{"formula": "Dy₂ZrS₅", "sg": "Pnma, orthorhombic", "xc": "r²SCAN", "formation energy [eV/atom]": -2.19}